Calculated properties

crystal, case, functional, remark, result
oxygen interstitial near the heterointerface of an amorphous Al₂O₃ film on amorphous InGaZn₄O₇, "within amorphous Al₂O₃, 5.1 Å off interface 1, attached to 3 Al in charge state q = 0, to 3 Al in charge state q = -2", TASK, one site in one model; the defect moves or rebonds away from this site; the same calculation in HSE06 missed its lab check, "ε(0/-1) − E_VBM, a-InGaZn₄O₇ 0.61 eV"
w-AlN, "carbon–yttrium complex (C_N–Y_Al), C1 geometry, q = +3", PBEsol at r2SCAN's lattice, the structure may be metastable in r2SCAN, length of the defect's C-N bond 1.394 Å
Ru(0001) with 1 ML of H in fcc sites, "surface Ru atom (bonded to 3 H and 9 Ru, and to C of the adsorbate; 0.3 Å above the adsorbate-free surface's top heavy atom) beside intact adsorbed CF3, surface coverage 0.99 nm⁻²", r2SCAN on r2SCAN+rVV10 geometries, "at best metastable, as a reacted form is lower", ground-state q_Bader(Ru) 0.31 e; atoms-in-molecules (AIM) charge on Ru with the core vacancy present and its charge counted -0.03 e
a-InZnO (In:Zn = 1:1), "O atom (bonded to 1 In and 3 Zn; 2.86 Å from the defect) at an O vacancy (charge +2; the missing O was bonded to 4 In; nearest metals In at 2.6 Å, In at 2.7 Å, In at 2.7 Å, In at 2.8 Å and Zn at 3.4 Å)", HSE06 on r2SCAN geometries, such values missed their lab check; a learned potential made the glass; includes a lasting rearrangement of the glass, ¹⁷O QCC (C_Q) -4.30 MHz
"hydroxylated wurtzite ZnO(0001), with 5.6 bridging OH per nm²", "C atom (in C3H9O3Sn; bonded to 3 H and O; one of 3 alike) of the adsorbed product of the step O-H* + Sn(OMe)4 → O-Sn(OMe)3* + MeOH, coverage 0.92 per nm²", PBEsol ΔSCF on r2SCAN+rVV10 geometries, "its lab check passed, but had no case like this; the slab has an unscreened polarization field; the slab's own field lowers the top's lines by roughly 0.2 eV against the substrate's; the product may have lower forms", binding energy Eb of the carbon 1s level with respect to the vacuum level of the surface without adsorbates (calibrated to one measured line) 289.38 eV
a-InGaO (In:Ga = 2:1), "O atom (neighbours Ga at 1.86 Å (which has 4 O), Ga at 1.88 Å (4 O), In at 2.08 Å (5 O); 1.87 Å from the defect) at an O vacancy (charge +2; the missing O was bonded to 3 In and 1 Ga; nearest metals Ga at 2.1 Å, In at 2.4 Å, In at 2.6 Å, Ga at 3.2 Å and In at 3.3 Å), 1 eV line broadening, absolute energy scale set by the measured peak of ZnO", r2SCAN with half a core hole, such values missed their lab check; a learned potential made the glass, O K-edge absorption onset at a cross section of 0.25 Mb 532.58 eV; spectral centroid Ec of the oxygen K-edge absorption in the range 528 to 548 eV 539.14 eV; O K-edge NEXAFS peak position (1st of 2) 536.2 eV; position of the 2nd of 2 oxygen K-edge absorption peaks 546.0 eV
"thermal ALD of Ir on Ir(100) from Ir(EtCp)(cod), then H2O", "doses: 10 Pa for 2 s then 100 Pa for 10 s, with 5 s purges, cod: 1,5-cyclooctadiene", a mean-field microkinetic model on rev-vdW-DF2 (worse than guessing on published processes), "this model missed its lab check; the model has no sink for the precursor's carbon, so any that stays limits growth; self-limited growth", net Ir growth per cycle at 300 °C 1.4 atoms/nm²; net Ir growth per cycle at 400 °C 1.2 atoms/nm²
reaction CpH* → (Cp)* + H* on Mo/Si-terminated tetragonal MoSi2(110), -, RPBE//rev-vdW-DF2, "the barrier may be too low, as DFT didn't follow the whole path", "ETS − EIS, with the adsorbed reactant as initial state 1.01 eV; transition-state energy relative to the gas-phase reactant 0.57 eV"